- Lu [#194], pressurized to 0.5 GPa: LAK calculated band gap 0.00 eV [observed: Lu (P63/mmc) at ambient pressure: band gap = 0 eV (a metal, no gap)]
- Be [#194], pressurized to 1.5 GPa: GGA-PBEsol lattice constant a 2.246 Å, lattice constant c 3.555 Å, density 1.928 g/cm³, mean distance to the nearest neighbour 2.200 Å, shortest distance from Be to its first shell of neighbours 2.200 Å, longest distance from Be to its first shell of neighbours 2.246 Å [observed: Be (P63/mmc) at ambient pressure: density = 1850 kg/m³, or 1.85 g/cm³ (at STP); Be (hcp, P63/mmc) at ambient pressure: a = 2.285, c = 3.583 Å]